Atomic H_ads on the (0001) face of Ru [P6_3/mmc, #194] (one H atom for each 8.1 Å of step, attached to 2 Ru on the edge of the square-microfaceted close-packed A step, on a non-reconstructed (01-19) vicinal face whose terraces average 10.5 Å across and are bounded alternately by A and B steps) was studied in PBEsol, where its z − z(unrelaxed step edge) equals 0.95 Å, its in-plane offset Δx from the unrelaxed step edge in the step-down direction equals 0.55 Å and its nearest H–Ru separation equals 1.80 Å. An O atom (bonded to 1 In, 1 Ga and 1 Zn; 2.70 Å from the defect) at an O vacancy holding one H (charge +1; as H on metal; the missing O was bonded to 2 Ga and 1 Zn; nearest metals Zn at 2.2 Å, Ga at 2.2 Å, Ga at 2.4 Å, Zn at 2.8 Å and Ga at 3.2 Å) in amorphous-phase InGaZnO4 was studied in r2SCAN (remark: such values missed their lab check; a learned potential made the glass), where its ¹⁷O QCC (C_Q) equals 4.41 MHz and its quadrupolar asymmetry parameter ηQ equals 0.25. Within RPBE, interstitial vanadium in Si2V [P6_222, #180] (remark: the same calculation in r2SCAN missed its lab check on diffusion in compounds; a lower path may exist) is found to have a migration barrier perpendicular to the c axis of 1.28 eV, an activation enthalpy of diffusion perpendicular to c, ΔHf + ΔHm, at stoichiometry and 300 °C of 6.61 eV and a basal-plane migration barrier relative to the lowest metastable state on the path of 1.00 eV. Within optB88-vdW//r2SCAN+rVV10, the reaction MoCl5 → MoCl4* + Cl* at a full inhibitor layer of butylphosphonic acid (bound by BuPO3H2 → PC4H10O3* + ½ H2; 5.4 per nm²) on bare tungsten(110) (1.48 nm² supercell) (remark: not checked against measurements; a product has no bond to the surface, and might desorb; other bonds change too) is found to have an E(adsorbed products) − E(separated reactants) of -1.37 eV. Within HSE06, Li migration by the interstitial mechanism in diamond cubic Si [Fd-3m] (path: the lowest for long-range travel, charge +1) (remark: the same calculation in r2SCAN missed its lab check) is found to have a lowest principal component of the activation elastic dipole tensor, transition state minus the orientation average of the ground state (positive if the crystal expands) of -0.8 eV, an intermediate principal value of the saddle-point elastic dipole tensor relative to the orientation-averaged ground state (positive = expansive) of 2.8 eV and a ΔP_max, largest principal elastic dipole of the transition state after subtracting the orientation-averaged ground-state dipole (positive for dilatation of the crystal) of 2.8 eV. W on Ga's site in wurtzite GaN [P63mc] (net spin 0 μB at charge +3 and 1 μB at charge +2) was studied in r2SCAN + one-dimensional multiphonon theory with HSE06 coupling (remark: other routes probably dominate; the repulsion is overstated; such values missed their lab check badly, and real capture can be far faster), where its direct MPE hole capture cross section at 300 K (initial charge +2) equals 5.9e-22 cm². the decomposition of surface-bound CH3C(CH)(CH3)NH2 to surface-bound CH3C(C)(CH3)NH2 and hydrogen adatom on Co(0001) was studied in r2SCAN+rVV10//rev-vdW-DF2 (remark: the same calculation in rev-vdW-DF2 missed its lab check), where its transition-state energy relative to the adsorbed reactant equals 0.49 eV. an extra Ru atom in amorphous SiO2 with one OH group per six Si (in charge state +2, EF = (E_VBM + E_CBM)/2, averaged over the most favourable site per cell) was studied in r2SCAN+rVV10 on r2SCAN geometries (remark: not checked against measurements; the glass is a bond-switching model), where its E_sol (ref. bulk Ru) equals 5.54 eV and its incorporation energy relative to an isolated Ru atom equals -1.13 eV. monoclinic (P21/c) ZrO2 with Gd on 6.25% of the cation sites and F on 3.12% of the anion sites (stress-free, one quasi-random Zr30Gd2O62F2 cell) was studied in r2SCAN+rVV10 (remark: not checked against measurements), where its BH equals 163 GPa and its polycrystalline shear modulus in the Hill approximation equals 87 GPa. Within HSE06, interstitial O near the interface of amorphous HfO2 on amorphous In3GaZn2O8 (5.8 Å into the amorphous In3GaZn2O8 from interface 2, bonded to 1 O at charge +2, bonded to 1 Ga + 2 In + 1 Zn at charge -2) (remark: one site in one model; includes a wider rearrangement of the stack; the defect moves or rebonds away from this site; not converged with the cell's size; this method missed its lab check) is found to have an effective Hubbard correlation energy U of the defect at charge +1 of -0.86 eV. Within CCSD(T)//ωB97X-D3(BJ), the gas-phase dissociation Al(Me-amd) → Al + Me-amd (Me-amd: N,N'-dimethylacetamidinato) (remark: not checked against measurements) is found to have a dissociation energy at 0 K of 4.41 eV. monoclinic ZrO2 (P21/c) alloyed with Ti at 12.5% of the metal sites (film constrained in plane to the (001) net of the polar phase, biaxially strained by 0%, own lowest-energy orientation, alloy modeled by one Zr28Ti4O64 SQS) was studied in PBEsol (remark: not checked against measurements), where its calculated band-gap energy (counting any defect levels) equals 3.06 eV.